Simulation summary

Task: estimate the DFT (r2SCAN) result for interstitial Li in LiTaO2 (P63/mmc) (remark: may include the filling of a band).
Answer: E<sub>b</sub> of one added Li atom -2.99 eV and voltage for inserting one lithium atom -2.99 V

Task: estimate the DFT (r2SCAN) result for the point defect Li<sub>i</sub> in α-Al<sub>2</sub>O<sub>3</sub> (R-3c) (remark: may include the filling of a band).
Answer: E<sub>b</sub> of one added Li atom -4.24 eV and voltage for inserting one lithium atom -4.24 V

Task: estimate the DFT (r2SCAN) result for the point defect Li<sub>i</sub> in MnCuAs (Pnma) (remark: may include the filling of a band, with the framework broken).
Answer: E<sub>b</sub> of one added Li atom -1.04 eV

Q: What does DFT-PBEsol give for interstitial Li in Fe5AlSi4 (P4/mmm)?
A: The E<sub>b</sub> of one added Li atom is -5.20 eV, the voltage for inserting one lithium atom is -5.20 V, the relaxation volume Ω<sub>rel</sub> of an interstitial lithium atom is 14.7 Å³ and the net cell magnetic moment change ΔM for one added Li atom is 0.00 Bohr magnetons.

Q: What does DFT (r2SCAN) give for interstitial Li in InZr4N3 (P63/mmc)?
A: The E<sub>b</sub> of one added Li atom is -1.36 eV, the voltage for inserting one lithium atom is -1.36 V, the relaxation volume Ω<sub>rel</sub> of an interstitial lithium atom is 7.6 Å³ and the net cell magnetic moment change ΔM for one added Li atom is 0.00 Bohr magnetons.

Task: estimate the r²SCAN+rVV10 result for interstitial Li in Cd4TeSe3 (P-43m) (remark: may include the filling of a band).
Answer: E<sub>b</sub> of one added Li atom 0.52 eV and voltage for inserting one lithium atom 0.52 V

Task: estimate the DFT (r2SCAN) result for interstitial Li in Zn2SiO4 (Pbca) (remark: may include the filling of a band).
Answer: E<sub>b</sub> of one added Li atom 0.25 eV and voltage for inserting one lithium atom 0.25 V

Task: estimate the DFT (r2SCAN) result for the point defect Li<sub>i</sub> in GaAl<sub>3</sub>O<sub>6</sub> (R-3) (remark: may include the filling of a band).
Answer: E<sub>b</sub> of one added Li atom -2.77 eV and voltage for inserting one lithium atom -2.77 V